Computed values

| Compound | Case | Theory | Remark | ΔE_ads relative to the clean surface (positive = weaker adsorption) [eV] |
|---|---|---|---|---|
| H₂ adsorbed on the MeCp-precovered Ir(111) surface (2.5 MeCp/nm²) | A = 1.61 nm² | RPBE//rev-vdW-DF2 | the same calculation in rev-vdW-DF2 missed its lab check on clean surfaces; the clean surface's cell may differ in width | 0.00 |
| NH3 adsorbed on Ru(0001) precovered with 1.3 chd per nm² | 1.59 nm² cell, chd: 1,3-cyclohexadiene | RPBE//rev-vdW-DF2 | the same calculation in rev-vdW-DF2 missed its lab check on clean surfaces; the search may have missed a lower arrangement of the layer; the clean surface's cell may differ in width | 0.18 |